Calculated properties

- tetragonal CrReO$_6$ (P4/mmm), at p = 5 GPa: DFT (PBE) a-axis lattice constant 3.681 Å, c-axis length 7.343 Å, mass per unit volume 5.578 g/cm3, mean nearest-neighbour (NN) spacing 1.836 Å, volumetric change -2.245 %